First-principles data

[DFT (r2SCAN)] La5Si2Bi in I4/mcm, tetragonal: atomic volume = 30.9 Å³/atom
[DFT (r2SCAN)] RbAg2F5 in C2/c, monoclinic: enthalpy of formation = -1.75 eV atom⁻¹
[DFT (r2SCAN)] Fe7Al2 in P-3m1, trigonal: number of electrons in occupied 3d states per Fe atom = 6.8, centre of gravity of the occupied Fe 3d states with respect to the Fermi energy = -2.48 eV, number of electrons in occupied 3p states per Al atom = 2.7, centre of gravity of the occupied Al 3p states with respect to the Fermi energy = -3.66 eV
[DFT (r2SCAN)] Mg2Pd6Ag in P42/mnm, tetragonal: intensity reflection coefficient at 450 nm = 54 %, intensity reflection coefficient at 550 nm = 58 %, intensity reflection coefficient at 633 nm = 61 %, intensity reflection coefficient at 650 nm = 62 %
[r²SCAN+rVV10] Hg3Cd3P2Cl6 in P-3m1: atomic volume = 26.0 Å³/atom
[r²SCAN+rVV10] CHN5O3 in Cc, monoclinic: ΔE(VB1–VB2) = 0.00 eV
[DFT (r2SCAN)] U2ScB6C3 in P6/mmm, hexagonal: largest on-site spin moment (sphere-integrated) = 1.56 μ_B
[r²SCAN+rVV10] NaLiNbBr6 in P-31c, trigonal: zz component of the Na electric-field-gradient tensor in its principal axis system = -0.177 ×10²¹ V/m², EFG asymmetry parameter η at the Na site = 0.65, Na NQCC (absolute value) = 0.445 MHz, highest ν_NQR(Na) = 0.238 MHz, zz component of the Li electric-field-gradient tensor in its principal axis system = -0.011 ×10²¹ V/m², EFG asymmetry parameter η at the Li site = 0.96
[r²SCAN+U] Ni2Fe3Nb(PO4)6 in R3: elastic constant C11 = 245 GPa, elastic constant C12 = 116 GPa, elastic constant C13 = 88.2 GPa, elastic constant C33 = 199 GPa, elastic constant C44 = 50.5 GPa, elastic constant C14 = -0.4 GPa
[DFT (r2SCAN)] SrPd2Sb in Pnma, orthorhombic: zz component of the Sr electric-field-gradient tensor in its principal axis system = 1.97 ×10²¹ V/m², EFG asymmetry parameter η at the Sr site = 0.27, Sr NQCC (absolute value) = 14.5 MHz, highest ν_NQR(Sr) = 2.41 MHz, zz component of the Pd electric-field-gradient tensor in its principal axis system = 7.36 ×10²¹ V/m², EFG asymmetry parameter η at the Pd site = 0.86
[DFT (r2SCAN)] La2NiPtSi4 in Amm2, orthorhombic: avg. Bader charge (La) = 1.49 e, avg. Bader charge (Ni) = -0.31 e, avg. Bader charge (Pt) = -1.63 e, avg. Bader charge (Si) = -0.26 e
[r²SCAN+rVV10] La6As2TeS3 in C2/m, monoclinic: imaginary part of the interband dielectric function at 0.5 eV = 43, imaginary part of the interband dielectric function at 0.75 eV = 12, imaginary part of the interband dielectric function at 1 eV = 4.4, imaginary part of the interband dielectric function at 1.25 eV = 2.3, imaginary part of the interband dielectric function at 1.5 eV = 1.5, imaginary part of the interband dielectric function at 2 eV = 1.5
[DFT (r2SCAN)] Zr2AuGa in P4/mmm, tetragonal: Zr 4d partial density of states at the Fermi level per eV per Zr atom = 1.39, Au 5d partial density of states at the Fermi level per eV per Au atom = 0.21, Ga 4s partial density of states at the Fermi level per eV per Ga atom = 0.015, Ga 4p partial density of states at the Fermi level per eV per Ga atom = 0.34
[DFT (r2SCAN)] Ni6GeSi in P4/mmm, tetragonal: imaginary part of the interband dielectric function at 3 eV = 8.0, imaginary part of the interband dielectric function at 5 eV = 7.5
[r²SCAN+rVV10] Tl2TiBr5Cl in I4mm, tetragonal: effective mass of electrons in the (001) plane = 1.4 m_e, electron m* (∥ c) = 4.3 m_e
[r²SCAN+rVV10] KYSnBr6 in P-31c, trigonal: number of electrons in occupied 4p states per Br atom = 5.4, occupied Br 4p band center relative to the valence band maximum = -2.06 eV